{"compound": "Pb3CrO6 (lead chromium oxide)", "space_group": "P21/m", "method": "r²SCAN+U", "average volume per atom [A^3/atom]": 17.1}